PBEsol on HSE06 geometries predicts that a complex of a boron atom occupying a gallium lattice site and a boron atom occupying a gallium lattice site in GaN (gallium mononitride) (charge +1, spin 1/2, about C1 symmetry, nucleus: Ga with 4 N at 1.93 to 2.00 Å, 2.0 Å from the atom with the most spin) has a C_Q(⁶⁹Ga) of 16.7 MHz and a Voronoi spin population of the atom of -0.003 electrons.